{"compound": "beta-K2SO4-type Ba2SiO4", "method": "DD-r²SCANH with spin-orbit coupling", "Eg^dir − Eg (DD-r2SCANH) [eV]": 0.00}
{"compound": "Zn4In2As3I5", "space_group": "Cmm2", "method": "DD-r²SCANH with spin-orbit coupling", "Eg^dir − Eg (DD-r2SCANH) [eV]": 0.00}
{"compound": "NaCl-type BaO", "method": "DD-r²SCANH with spin-orbit coupling", "Eg^dir − Eg (DD-r2SCANH) [eV]": 0.00}
{"compound": "zircon-type ScPO4", "space_group": "I41/amd", "method": "DD-r²SCANH", "Eg^dir − Eg (DD-r2SCANH) [eV]": 0.32}
{"compound": "2H-MoTe2", "space_group": "P63/mmc", "method": "DD-r²SCANH with spin-orbit coupling", "Eg^dir − Eg (DD-r2SCANH) [eV]": 0.07}
{"compound": "Cd2ZnGaSi2As5S", "space_group": "P1", "method": "DD-r²SCANH with spin-orbit coupling", "Eg^dir − Eg (DD-r2SCANH) [eV]": 0.00}
{"compound": "ferroelectric LiNbO3", "space_group": "R3c", "method": "DD-r²SCANH with spin-orbit coupling", "Eg^dir − Eg (DD-r2SCANH) [eV]": 0.09}
{"compound": "CsRbGa2TaO5(AsO4)", "space_group": "Pm", "method": "DD-r²SCANH with spin-orbit coupling", "Eg^dir − Eg (DD-r2SCANH) [eV]": 0.11}
{"compound": "BaHg2Te3", "space_group": "P-62m", "method": "DD-r²SCANH with spin-orbit coupling", "Eg^dir − Eg (DD-r2SCANH) [eV]": 0.01}
{"compound": "Cu2AuTaTe4", "space_group": "Pma2", "method": "DD-r²SCANH with spin-orbit coupling", "Eg^dir − Eg (DD-r2SCANH) [eV]": 0.17}
{"compound": "SrCdO2", "space_group": "R-3m", "method": "DD-r²SCANH with spin-orbit coupling", "Eg^dir − Eg (DD-r2SCANH) [eV]": 0.47}
{"compound": "NaTlSe", "space_group": "F-43m", "method": "DD-r²SCANH with spin-orbit coupling", "Eg^dir − Eg (DD-r2SCANH) [eV]": 0.65}
{"compound": "Mg3BeS4", "space_group": "I-42m", "method": "DD-r²SCANH", "Eg^dir − Eg (DD-r2SCANH) [eV]": 0.00}
{"compound": "ilmenite-type ZnGeO3", "space_group": "R-3", "method": "DD-r²SCANH with spin-orbit coupling", "Eg^dir − Eg (DD-r2SCANH) [eV]": 0.19}
{"compound": "YAl(BO3)2", "space_group": "R-3", "method": "DD-r²SCANH with spin-orbit coupling", "Eg^dir − Eg (DD-r2SCANH) [eV]": 0.11}
{"compound": "Na2HgCl4", "space_group": "Cmmm", "method": "DD-r²SCANH with spin-orbit coupling", "Eg^dir − Eg (DD-r2SCANH) [eV]": 0.01}
{"compound": "LiCaMgAlS4", "space_group": "Pc", "method": "DD-r²SCANH", "Eg^dir − Eg (DD-r2SCANH) [eV]": 0.00}
{"compound": "ScAl2N3", "space_group": "Cmc21", "method": "DD-r²SCANH", "Eg^dir − Eg (DD-r2SCANH) [eV]": 0.00}
{"compound": "Ag4CuI5", "space_group": "P4/n", "method": "DD-r²SCANH with spin-orbit coupling", "Eg^dir − Eg (DD-r2SCANH) [eV]": 0.00}
{"compound": "Ga2Se3", "space_group": "P31", "method": "DD-r²SCANH with spin-orbit coupling", "Eg^dir − Eg (DD-r2SCANH) [eV]": 0.00}
{"compound": "NaHgAsS4", "space_group": "I-4", "method": "DD-r²SCANH with spin-orbit coupling", "Eg^dir − Eg (DD-r2SCANH) [eV]": 0.07}
{"compound": "La5GaTi4O17", "space_group": "Pnnm", "method": "DD-r²SCANH with spin-orbit coupling", "Eg^dir − Eg (DD-r2SCANH) [eV]": 0.12}
{"compound": "MgBeGeSiN4", "space_group": "Pc", "method": "DD-r²SCANH with spin-orbit coupling", "Eg^dir − Eg (DD-r2SCANH) [eV]": 0.05}
{"compound": "NbVO5", "space_group": "P4", "method": "DD-r²SCANH with spin-orbit coupling", "Eg^dir − Eg (DD-r2SCANH) [eV]": 0.07}